First-principles data

| compound | symmetry | case | method | workfunction [eV] |
|---|---|---|---|---|
| La4 S1 Te3(11$\bar{2}$0) | R$\bar{3}$m, no. 166 | d$_{slab}$ = 10.9 Å | r2SCAN+rVV10 | 2.65 |